First-principles data

According to r2SCAN, ordered Sb-for-Si substitution (1 per 16 Si sites) in Si (space group Fd-3m, cubic) (neutral Si₁₅Sb supercell, space group F-43m, (111)[11-2] shear, all other stress components relaxed) has an E_strain at shear strain γ = 1.4% of 0.5 meV atom⁻¹, an E_strain at shear strain γ = 3.5% of 2.8 meV atom⁻¹, an E_strain at shear strain γ = 7% of 10.4 meV atom⁻¹, an E_strain at shear strain γ = 10.5% of 21.8 meV atom⁻¹, an E_strain at shear strain γ = 14% of 37.9 meV atom⁻¹ and an E_strain at shear strain γ = 17.5% of 59.3 meV atom⁻¹.